Simulation summary

| compound | symmetry | theory | result |
|---|---|---|---|
| Ti3VMo | C2/m, monoclinic | r2SCAN | average QTAIM charge of Ti 0.70 e; average QTAIM charge of V -0.31 e; average QTAIM charge of Mo -1.79 e |
| BaMgO2 | P3121 | r2SCAN | average QTAIM charge of Ba 1.50 e; average QTAIM charge of Mg 1.72 e; average QTAIM charge of O -1.61 e |
| K2LaPu3O12 | C2/m | r2SCAN+U | average QTAIM charge of K 0.90 e; average QTAIM charge of La 2.23 e; average QTAIM charge of Pu 2.72 e; average QTAIM charge of O -1.02 e |
| Ti4InGeC2 | P-6m2, hexagonal | r2SCAN | average QTAIM charge of Ti 1.51 e; average QTAIM charge of In -0.83 e; average QTAIM charge of Ge -1.02 e; average QTAIM charge of C -2.09 e |
| ZrTi2GaC | P4/mmm, tetragonal | r2SCAN | average QTAIM charge of Zr 1.42 e; average QTAIM charge of Ti 1.26 e; average QTAIM charge of Ga -1.60 e; average QTAIM charge of C -2.35 e |
| 1T-PtSe2 | P-3m1 | r2SCAN+rVV10 | average QTAIM charge of Pt 0.16 e; average QTAIM charge of Se -0.08 e |
| CaPd15Bi4 | P4/mmm | r2SCAN | average QTAIM charge of Ca 1.33 e; average QTAIM charge of Pd -0.27 e; average QTAIM charge of Bi 0.68 e |
| C17H18N4S | P-1, triclinic | r2SCAN+rVV10 | average QTAIM charge of C 0.09 e; average QTAIM charge of H 0.10 e; average QTAIM charge of N -0.82 e; average QTAIM charge of S -0.02 e |
| Y2IrCu | Fm-3m, cubic | r2SCAN | average QTAIM charge of Y 1.61 e; average QTAIM charge of Ir -2.29 e; average QTAIM charge of Cu -0.94 e |
| CuMgFeF6 | P42nm, tetragonal | r2SCAN+U | average QTAIM charge of Cu 1.36 e; average QTAIM charge of Mg 1.80 e; average QTAIM charge of Fe 1.71 e; average QTAIM charge of F -0.81 e |
| Ba2RhPd3Bi4 | P-4m2, tetragonal | r2SCAN+rVV10 | average QTAIM charge of Ba 1.29 e; average QTAIM charge of Rh -0.61 e; average QTAIM charge of Pd -0.63 e; average QTAIM charge of Bi -0.02 e |
| Cu2Au | I4/mmm, tetragonal | r2SCAN | average QTAIM charge of Cu 0.22 e; average QTAIM charge of Au -0.45 e |